DFT results

compound, symmetry, system, method, remark, work function [eV]
CaCu2Al, -, "slab cut parallel to the (11-20) plane, ≈10 Å thick, Al → Si substitution at the outermost Al sites", r²SCAN, -, 3.63
tetragonal Pt3In, I4/mmm, "(100) slab, film thickness 8.1 Å", r²SCAN+SOC, -, 5.06
MoCoNi2, -, "slab cut parallel to the (001) plane, ~8 Å thick ({0001} of the parent hexagonal lattice), outermost Co replaced by Ag", GGA-PBEsol, -, 4.87
CaHg, -, "(110) film, about 10 Å thick, with Cd for the outermost Hg", LDA, -, 3.43
rhombohedral Mn3Ga4, R-3m, "(10-11) slab, film thickness 3.5 Å", HSE, -, 4.04
hexagonal ThPtAl, P-62m, "(10-10) slab, film thickness 6.2 Å", GGA-PBEsol, -, 2.99
orthorhombic palladium monogermanide, -, "(110) slab, film thickness 9.1 Å", HSE, -, 4.43
monoclinic Au3Sn2Sb, C2/c, "(001) slab, film thickness 9.5 Å", HSE, -, 4.27
orthorhombic Sc3CAs, Cmcm, "(100) slab, film thickness 3.5 Å", GGA-PBEsol, -, 2.90
tetragonal Ti3Pd2, P4/mmm, "(110) slab, film thickness 4.0 Å", r²SCAN, -, 3.98
LaRuGe, P4/nmm, "(100) surface, 4.3 Å film", LDA, -, 3.62
Hf2WGa2, P4/mbm, "(100) surface, 13.8 Å film", v2-sregTM, -, 4.21
orthorhombic YIrGe, Pnma, "(010) slab, film thickness 8.5 Å", HSE, -, 3.66
rhombohedral SrPd2Al, R-3m, "(11-20) slab, film thickness 8.7 Å", optB88-vdW, -, 3.72
tetragonal Zr2O, P42/mnm, "(001) slab, film thickness 4.9 Å", GGA-PBEsol, -, 3.36
monoclinic Ta4WC5, C2/m, "(100) slab, film thickness 4.5 Å", GGA-PBEsol, -, 4.45
monoclinic CoTi2S4, C2/m, "(001) slab, film thickness 5.1 Å", r²SCAN+rVV10, -, 5.14
Ir2Rh, I4/mmm, "(100) surface, 6.7 Å film", GGA-PBEsol, -, 4.79
Pt3TeS4Se, -, "point defect I_S (site 1 of 2) in a sheet, on 1 of 16 sublattice sites", HSE, doubtful, 4.20
MoPAs, C2/m, "(110) surface, 5.9 Å film", HLE17, -, 5.68
KAgF5, -, "slab cut parallel to the (100) plane, thickness t ≈ 13 Å (ordered-cell indices), Br substitution at the outermost F sites", GGA-PBEsol, -, 7.29
tetragonal NbWMo3, I4mm, "(110) slab, film thickness 6.7 Å", HSE, -, 4.74
Pu2Rh2In, P4/mbm, "(100) surface, 3.7 Å film", GGA-PBEsol, -, 3.16
orthorhombic MgNi5P2, Immm, "(010) slab, film thickness 6.4 Å", r²SCAN, -, 4.20